Simulation summary

CuF₆Ta (011̄2) surface (space group R3̄); the study of adsorption in HSE06+D4 (starting from r2SCAN+rVV10's structures); HSE06-D4 adsorption energy of CO: -1.12 eV
C₂CoN₂S₂ (001) surface (space group C2/m); the study of adsorption in HSE06+D4 (starting from r2SCAN+rVV10's structures); HSE06-D4 adsorption energy of CO: -0.13 eV
Cu2BeGeTe4 (space group I-4), (100) surface; the study of adsorption in HSE06+D4 (starting from r2SCAN's structures); HSE06-D4 adsorption energy of CO: -1.00 eV
monoclinic double perovskite CaMoO₆Sr₂ (101̄) surface; the study of adsorption in HSE06+D4 (starting from r2SCAN's structures); HSE06-D4 adsorption energy of CO: -1.51 eV
chalcopyrite As₂CdSi (110) surface; the study of adsorption in HSE06+D4 (starting from r2SCAN's structures); HSE06-D4 adsorption energy of CO: -0.44 eV
AgF₇Ru (100) surface (space group P2₁/c); the study of adsorption in HSE06+D4 (starting from r2SCAN+rVV10's structures); HSE06-D4 adsorption energy of CO: -0.20 eV
Cl₃TlV (101̄0) surface (space group P6₃/mmc); the study of adsorption in HSE06+D4 (starting from r2SCAN+rVV10's structures); HSE06-D4 adsorption energy of CO: -0.21 eV
CaGd₄O₇ (011̄) surface (space group P1̄); the study of adsorption in HSE06+D4 (starting from r2SCAN's structures); HSE06-D4 adsorption energy of CO: -0.34 eV
RbGaTe2 (space group I4/mcm), (110) surface; the study of adsorption in HSE06+D4 (starting from r2SCAN's structures); HSE06-D4 adsorption energy of CO: -0.31 eV
SbSnTe₃ (001) surface (space group P2₁/m); the study of adsorption in HSE06+D4 (starting from r2SCAN+rVV10's structures); HSE06-D4 adsorption energy of CO: -0.12 eV